Calculated properties

## CsBaNb$_{22}$Bi$_4$ in P4mm
r2SCAN+rVV10 results
magnetization M: 0.00 Bohr magnetons per atom

## Pd$_8$AuZn$_2$ in C2/m, (010)-oriented surface
r2SCAN meta-GGA results
E$_{vac}$ − E$_F$: 4.93 eV

## KDyP$_2$O$_7$·2H$_2$O in P2$_1$/c
r2SCAN meta-GGA results
remark: 4f moments left out
magnetization M: 0.00 Bohr magnetons per atom

## Ge$_3$Sb$_2$Se$_6$ in P3m1
r2SCAN+D4 results
ΔH$_f$: -0.19 eV per atom

## YCI in P2$_1$/c
rev-vdW-DF2 results
ΔH$_f$: -0.91 eV per atom

## RhGeP in Pmn2$_1$
r2SCAN meta-GGA results
bulk elastic modulus: 158 GPa

## Zr$_8$ON$_8$ in R3m
r2SCAN meta-GGA results
magnetization M: 0.00 Bohr magnetons per atom

## AgAl(CO$_3$)(OH)$_2$ in Imma
r2SCAN+rVV10 results
STH binding energy: 0.98 eV
hole polaron level above the VBM: 2.34 eV